DFT results

- V_Ga close to the coherent Al0.25Ga0.75N/GaN(0001) heterointerface, Al0.25Ga0.75N strained to GaN, 6.2 Å inside GaN from its Ga-polar (0001) interface with Al0.25Ga0.75N (interface 1), bonded to 4 N: DFT-HSE06 (remark: one site in one model; this method missed its lab check) transition level above valence band of GaN (0/-1) 1.39 eV, transition level below conduction band of GaN (0/-1) 1.82 eV, transition level above valence band of Al0.25Ga0.75N (0/-1) 1.66 eV, transition level below conduction band of Al0.25Ga0.75N (0/-1) 2.05 eV, transition level above valence band of GaN (-1/-2) 1.82 eV, transition level below conduction band of GaN (-1/-2) 1.40 eV
- C on Ga's site with added H near the interface of Al2O3 on GaN(0001), 1.3 Å deep in GaN, interface 1, Ga-face (0001) GaN/Al2O3: HISS (remark: one site in one model; one charge is only metastable; the same calculation in HSE06 missed its lab check) transition level above valence band of GaN (0/-1) 4.08 eV
- a Ga dangling bond (backed by three N) with added NH2 near the interface of Al2SiO5 on GaN(0001), 0.8 Å into the GaN from interface 1, the Ga face, (0001), of GaN against Al2SiO5: DFT-HSE06 (remark: one site in one model; a lower structure may be missing; the passivant also bonds to other atoms; its depth differs with its charge; this method missed its lab check) transition level above valence band of GaN (+2/0) 0.76 eV
- interstitial H near Si3N4-covered polar faces of GaN, interface 2: Si3N4 on the (000-1) N-terminated face of GaN, site 2.5 Å into the GaN, bonded to 1 N at q = +1, to 2 Ga at q = -1: TASK (remark: one site in one model; the same calculation in HSE06 missed its lab check) transition level above valence band of GaN (+1/-1) 2.64 eV
- O_i near the HfO2/GaN(0001) interface, 0.5 Å into the GaN from interface 1, the Ga face, (0001), of GaN against HfO2, bonded to 4 Ga at charge +1, bonded to 1 Ga + 1 Hf + 1 N at charge 0: HISS (remark: one site in one model; includes a wider rearrangement of the stack; the defect moves or rebonds away from this site; its depth differs with its charge; the same calculation in HSE06 missed its lab check) transition level above valence band of GaN (+1/0) 1.74 eV
- gallium vacancy near the interface of SiO2 with the (1-100) surface of GaN, 6.2 Å from interface 2 on the GaN side, site with 4 N neighbors: DFT-HSE06 (remark: one site in one model; this method missed its lab check) transition level above valence band of GaN (0/-1) 1.41 eV, transition level below conduction band of GaN (0/-1) 1.80 eV, transition level above valence band of amorphous SiO2 (0/-1) 2.68 eV, transition level below conduction band of amorphous SiO2 (0/-1) 4.79 eV, transition level above valence band of GaN (-1/-2) 1.95 eV, transition level below conduction band of GaN (-1/-2) 1.27 eV